Computed values

- tetragonal Ni2NbMg (space group P4/mmm): LDA bulk modulus B0 147 GPa
- Zr3In2Zn (space group P4/mmm): PBEsol bulk modulus B0 106 GPa